DFT results

Calculations on Rh2B [Fdd2] with DFT-r2SCAN yield a nearest-neighbour Rh–B distance of 2.09 Å.
With DFT-r2SCAN, we obtain for CaSc3Ag4 [P4/mmm, #123] a nearest-neighbour Sc–Ag distance of 2.93 Å and a nearest-neighbour Ca–Ag distance of 3.09 Å.
With DFT-r2SCAN, we obtain for Sc4RhBi [P21/m, #11] a nearest-neighbour Sc–Rh distance of 2.64 Å and a nearest-neighbour Sc–Bi distance of 3.00 Å.
Calculations on La3Ga2Al [P4/mmm, #123] with DFT-r2SCAN yield a nearest-neighbour La–Ga distance of 3.27 Å and a nearest-neighbour La–Al distance of 3.30 Å.
With DFT-r2SCAN, we obtain for CuAgZn6 [P-6m2, #187] a nearest-neighbour Cu–Zn distance of 2.65 Å, a dNN(Zn–Zn) of 2.66 Å and a nearest-neighbour Ag–Zn distance of 2.70 Å.
Calculations on Rb2Zn3(P2O7)2 [P21, #4] with DFT-r2SCAN yield a nearest-neighbour P–O distance of 1.51 Å, a nearest-neighbour Zn–O distance of 1.92 Å and a nearest-neighbour Rb–O distance of 2.87 Å.
With DFT-r2SCAN, we obtain for CaMgAgIn [F-43m, #216] a nearest-neighbour Ca–Ag distance of 3.11 Å, a nearest-neighbour Ca–In distance of 3.11 Å and a nearest-neighbour Mg–Ag distance of 3.11 Å.
Calculations on Zr3Cu5 [P4/mmm, #123] with DFT-r2SCAN yield a dNN(Cu–Cu) of 2.60 Å and a nearest-neighbour Zr–Cu distance of 2.72 Å.
With DFT-r2SCAN, we obtain for CaZn2Si2 [P4/nmm, #129] a nearest-neighbour Zn–Si distance of 2.38 Å and a nearest-neighbour Ca–Si distance of 3.16 Å.
Calculations on Cs2HgZnF6 [Fm-3m] with DFT-r2SCAN yield a nearest-neighbour Zn–F distance of 2.05 Å, a nearest-neighbour Hg–F distance of 2.33 Å and a nearest-neighbour Cs–F distance of 3.10 Å.
Calculations on Ag2InAsTe4 [I-4, #82] with r2SCAN+rVV10 yield a nearest-neighbour Ag–Te distance of 2.77 Å, a nearest-neighbour As–Te distance of 2.80 Å and a nearest-neighbour In–Te distance of 2.81 Å.
Calculations on BaCu2Ge [Pmmn, #59] with DFT-r2SCAN yield a dNN(Cu–Cu) of 2.45 Å, a nearest-neighbour Cu–Ge distance of 2.54 Å and a nearest-neighbour Ba–Cu distance of 3.13 Å.
Calculations on C8H24As6BiN2RbS12 [R-3, #148] with r2SCAN+rVV10 yield a nearest-neighbour C–H distance of 1.09 Å, a nearest-neighbour C–N distance of 1.49 Å, a nearest-neighbour As–S distance of 2.20 Å, a nearest-neighbour Bi–S distance of 2.83 Å and a nearest-neighbour Rb–S distance of 3.40 Å.
Calculations on NaAmW2O8 [I-4] with DFT-r2SCAN yield a nearest-neighbour W–O distance of 1.79 Å, a nearest-neighbour Am–O distance of 2.43 Å and a nearest-neighbour Na–O distance of 2.48 Å.
Calculations on La3NpO4Cl4 [P4mm, #99] with DFT-r2SCAN yield a nearest-neighbour Np–O distance of 2.37 Å, a nearest-neighbour La–O distance of 2.38 Å, a nearest-neighbour Np–Cl distance of 3.09 Å and a nearest-neighbour La–Cl distance of 3.15 Å.
Calculations on BaCo4B4 [P42/n, #86] with DFT-r2SCAN yield a dNN(B–B) of 1.82 Å, a nearest-neighbour Co–B distance of 1.99 Å and a nearest-neighbour Ba–B distance of 2.87 Å.